{"compound": "Sr2CuAg", "space_group": "R3m", "method": "r²SCAN+rVV10", "atomic volume [Å³ per atom]": 33.3}
{"compound": "h-BN", "system": "Mg_B-B_N associate", "method": "HSE06 hybrid DFT", "remark": "B_N–Mg_B(-3) has rearranged away from the named sites; B_N–Mg_B(-3) may not be converged", "net magnetic moment of the defect with charge -3 [μB]": 0}
{"compound": "triclinic Mn4Al11 (010)", "space_group": "P-1, no. 2", "system": "terminated by half a plane of Al, with Al and Mn beneath", "method": "r2SCAN meta-GGA", "γ_surf [J m⁻²]": 1.64}
{"compound": "tetragonal Sr3Ga2O6", "space_group": "I4/mmm, no. 139", "system": "O_i defect, in the growth regime where the defect forms most readily", "method": "r²SCAN with HSE06 band edges", "remark": "further charges may be stable", "ΔEf(q = 0) with the Fermi energy at the VBM [eV]": 2.25, "ΔEf(q = -1) with the Fermi energy at the VBM [eV]": 2.34, "ΔEf(q = -2) with the Fermi energy at the VBM [eV]": 3.20}
{"compound": "monoclinic Na3NdSc2Te6", "space_group": "C2/m, no. 12", "system": "Mg_Nd defect", "method": "HSE06 hybrid DFT", "remark": "4f levels left out", "E(0/-) - E_VBM [eV]": 0.02, "E_CBM - E(0/-) [eV]": 1.49}
{"compound": "La4Si2O7Se3", "space_group": "I41/amd", "system": "F on O's site, site 32i at 0.12 0.11 0.04", "method": "r²SCAN with HSE06 band edges", "E(+/-) - E_VBM [eV]": 2.57, "E_CBM - E(+/-) [eV]": 0.76}
{"compound": "InCrF6", "space_group": "R-3", "system": "(11-20) surface, ending in F over F and F", "method": "r²SCAN+U", "μ_loc (topmost Cr atoms) [μB]": 2.26}
{"compound": "V3Te4", "space_group": "C2/m", "system": "(110) surface, ending in Te over V and Te", "method": "r2SCAN meta-GGA", "μ_loc (topmost V atoms) [μB]": 2.10}
{"compound": "cubic K3P6N11", "space_group": "P4_132, no. 213", "system": "Ag_K defect, Wyckoff position 4a at (0.38, 0.38, 0.38), chemical potentials set by the host's decomposition phases", "method": "r²SCAN with HSE06 band edges", "formation energy with the Fermi level at midgap [eV]": 2.53}
{"compound": "delafossite CuGaO2", "space_group": "R-3m, no. 166", "system": "Ni_Cu defect", "method": "DD-RSH-CAM", "E(+/0) - E_VBM [eV]": 2.18, "E_CBM - E(+/0) [eV]": 0.99}
{"compound": "half-Heusler ZrRhSb", "system": "V_Sb defect", "method": "HSE06 hybrid DFT", "E(2-/3-) - E_VBM [eV]": 1.36, "E_CBM - E(2-/3-) [eV]": 0.18}
{"compound": "alpha-Bi2O3", "space_group": "P21/c", "system": "O migration by the vacancy mechanism, charge: -2, path: the easiest", "method": "HSE06 on a learned potential's paths", "migration energy barrier [eV]": 0.90}
{"compound": "cubic ordered In0.25Al0.75Sb (210)", "space_group": "P-43m, no. 215", "system": "Sb-terminated, with InAl beneath and, on the other side, Sb-terminated, with 2 Al beneath", "method": "r²SCAN+rVV10", "surface energy averaged over both terminations [J m⁻²]": 0.88, "onset of empty surface states below the bulk CB edge [eV]": 0.53, "mean direction-averaged surface stress (tensile positive) [N/m]": 1.5}
{"compound": "trigonal CaTiTeO6", "space_group": "P312, no. 149", "system": "Cr_Ti defect, in the growth regime where the defect forms most readily", "method": "r²SCAN with HSE06 band edges", "ΔEf(q = +2) with the Fermi energy at the VBM [eV]": -2.16, "ΔEf(q = +1) with the Fermi energy at the VBM [eV]": -1.47, "ΔEf(q = 0) with the Fermi energy at the VBM [eV]": 0.08, "ΔEf(q = -1) with the Fermi energy at the VBM [eV]": 2.80}
{"compound": "Cu2Cd0.75Fe0.25GeSe4", "space_group": "I-42m", "system": "random alloy", "method": "r2SCAN meta-GGA", "mean nearest-neighbour Cd–Se distance [angstrom]": 2.65, "mean nearest-neighbour Fe–Se distance [angstrom]": 2.47}
{"compound": "rhombohedral SrCa2V2O8 (01-15)", "space_group": "R-3, no. 148", "system": "O-terminated, with O and O beneath", "method": "r2SCAN meta-GGA", "occupied surface-state energy relative to the VBM [eV]": 0.39, "azimuthally averaged tensile surface stress [N/m]": 1.0}
{"compound": "orthorhombic FeAl6 (110)", "space_group": "Cmcm, no. 63", "system": "Al-terminated, with 2 Al beneath", "method": "r2SCAN meta-GGA", "azimuthally averaged tensile surface stress [N/m]": 2.9}
{"compound": "4H-SiC", "system": "Si_C-O_C associate", "method": "r2SCAN meta-GGA", "lowest calculated energy vs. the NN pair (charge +2, separation 4.35 Å) [eV]": 0.15, "lowest calculated energy vs. the NN pair (charge +2, separation 4.36 Å) [eV]": 0.15}
{"compound": "rhombohedral Zr5C4N (0001)", "space_group": "R-3m, no. 166", "system": "terminated by half a plane of N, with Zr beneath", "method": "r2SCAN meta-GGA", "γ_surf [J m⁻²]": 2.82}
{"compound": "orthorhombic KSnO(PO4)", "space_group": "Pna2_1, no. 33", "system": "N_O defect, 4a (0.01, 0.49, 0.42)", "method": "HSE06 hybrid DFT", "E(2+/+) - E_VBM [eV]": 1.10, "E_CBM - E(2+/+) [eV]": 4.08, "E(+/0) - E_VBM [eV]": 1.66, "E_CBM - E(+/0) [eV]": 3.52, "E(0/-) - E_VBM [eV]": 2.58, "E_CBM - E(0/-) [eV]": 2.60}
{"compound": "Al7BN8", "space_group": "Cm", "system": "B on Al's site, site 2a at 0.52 0 0.0", "method": "HSE06 hybrid DFT", "E(2+/+) - E_VBM [eV]": 0.09, "E_CBM - E(2+/+) [eV]": 4.97, "E(+/0) - E_VBM [eV]": 0.86, "E_CBM - E(+/0) [eV]": 4.19}
{"compound": "monoclinic ZrO2", "system": "Sc_Zr-N_O associate", "method": "HSE06 hybrid DFT", "E(2+/+) - E_VBM [eV]": 1.79, "E_CBM - E(2+/+) [eV]": 3.42, "E(+/2-) - E_VBM [eV]": 2.15, "E_CBM - E(+/2-) [eV]": 3.06}
{"compound": "CuAu-ordered In0.5Ga0.5P", "system": "V_In defect, in the growth regime where the defect forms most readily", "method": "r²SCAN with HSE06 band edges", "ΔEf(q = -3) with the Fermi energy at the VBM [eV]": 5.98}
{"compound": "rhombohedral Y3ScO6", "space_group": "R-3, no. 148", "system": "Zr_Y defect", "method": "DD-RSH-CAM", "E(2-/3-) - E_VBM [eV]": 7.47, "E_CBM - E(2-/3-) [eV]": 0.07}